AgAlGeSe4 in I-4
functional: TM
mean electron effective mass: 0.52 m_e

ordered Cs0.25Rb1.75Te in Pm
functional: r²SCAN+D3(BJ)
mean electron effective mass: 0.28 m_e

BaTiF6 in Fm-3m
functional: AM05
remark: doubtful
mean electron effective mass: 5.15 m_e

ordered Cd0.8Hg0.2Se0.4Te0.6 in Imm2
functional: r²SCAN
mean electron effective mass: 0.06 m_e

InGa5NPAs4 in Pmm2
functional: r²SCAN
remark: doubtful: the gap is so narrow that the bands may be inverted
mean electron effective mass: 0.04 m_e

YHAt2 in P63/mmc
functional: rVV10
mean electron effective mass: 0.61 m_e

BaCa2Mg6Sb6 in P-31m
functional: GGA-PBEsol
mean electron effective mass: 0.30 m_e

ordered Zn0.75Hg0.25Se in Cm
functional: AM05+U
mean electron effective mass: 0.07 m_e

RbLi2ScSb2 in P-3m1
functional: SG4
remark: doubtful
mean electron effective mass: 0.68 m_e

NaGeO6I in P312
functional: HSE
mean electron effective mass: 0.52 m_e

ordered Mg0.5Cd0.25Zn0.25O in Pmmm
functional: rVV10
mean electron effective mass: 0.20 m_e

ZnGa2GeO6 in P-3m1
functional: HSE06+D3(BJ)
mean electron effective mass: 0.36 m_e

Ag2HfCl6 in R-3
functional: AM05
mean electron effective mass: 1.22 m_e

Tl2CaGeS4 in I-42m
functional: GGA-PBEsol
mean electron effective mass: 0.54 m_e

Na2Pb2S3 in C2/m
functional: r²SCAN
mean electron effective mass: 0.48 m_e

LiSi2P3 in Imm2
functional: r²SCAN
mean electron effective mass: 0.32 m_e

ordered BaAl1.5In0.5Se2Te2 in Pm
functional: GGA-PBEsol
mean electron effective mass: 0.42 m_e

LaBiInS4Cl in Cm
functional: r²SCAN+D3(BJ)-ATM
mean electron effective mass: 0.49 m_e

TlZnF3 in Pm-3m
functional: mBJ
mean electron effective mass: 0.54 m_e

SrHfSi2O7 in Cmcm
functional: r²SCAN+D3(BJ)
mean electron effective mass: 0.46 m_e

HfZrGe2O8 in Cm
functional: GGA-PBEsol
mean electron effective mass: 0.61 m_e

Li2SiN2 in I4/mmm, cell parameters taken from Li2CN2
functional: r²SCAN
mean electron effective mass: 0.32 m_e

Na2LiAu3C6 in R32
functional: vdW-DF2
mean electron effective mass: 0.34 m_e

Cs2Cd3Zr2S8 in P-1
functional: r²SCAN+rVV10
remark: doubtful
mean electron effective mass: 1.91 m_e

ScAlTa2O8 in Cmmm
functional: mBEEF
remark: doubtful
mean electron effective mass: 1.12 m_e

Cs2BaCl4 in I4/mmm
functional: GGA-PBEsol
mean electron effective mass: 0.45 m_e

Ca2PbBr6 in C2/m
functional: r²SCAN+rVV10
remark: doubtful
mean electron effective mass: 0.85 m_e

BeCd2ZnTe4 in R3m
functional: r²SCAN
mean electron effective mass: 0.13 m_e

Fr2KYBr6 in Fm-3m
functional: r²SCAN
remark: doubtful
mean electron effective mass: 0.78 m_e

Ca2WO5 in C2/c
functional: GGA-PBEsol
mean electron effective mass: 0.99 m_e

BaBiSbO6 in P312
functional: WC
mean electron effective mass: 0.44 m_e

ordered Al2Se2.5S0.5 in P1
functional: AM05
mean electron effective mass: 0.22 m_e